According to SOGGA, SrNiPdSi in No. 187 has a density of states N(E) averaged over approximately EF ± 0.2 eV of 0.550 states/eV per atom and an energy relative to the R3m phase of -1.35 meV atom⁻¹.